crystal & symmetry & system & theory & calculated band gap Eg [eV] & experiment \\
\hline
MoSi2-type Au2Al & I4/mmm & +3% biaxial strain in the (110) plane & HSE06 & 0.00 & unstrained Au2Al (phase not stated): band gap 0 eV (metallic, no gap) \\